First-principles data

Calculations on PtCs2C2 (P-3m1) with PET-OMAD-S (machine-learned potential) yield an average lattice thermal conductivity at 300 K of 4.266 W/mK, a κL (⊥ c, 300 K) of 0.895 W/mK, a κL,c(300 K) of 11.01 W/mK and an average lattice thermal conductivity of the isotopically pure crystal at 300 K of 4.308 W/mK.

Calculations on hcp Mg (P63/mmc) with DFT (LDA) yield an electronic DOS in a window of about ±0.2 eV centered on the Fermi energy of 0.419 states/eV per atom.